First-principles data

formula; symmetry; case; theory; remark; force constant k of the Ir–As stretch (4 nearest As atoms) [eV/Å²]
zinc-blende GaAs; F-43m; Ir on Ga's site, neutral; PBEsol; "rough, as its electronic state depends on the k-points; the force constants are rough; sensitive to a small gap between the defect's levels"; 9.8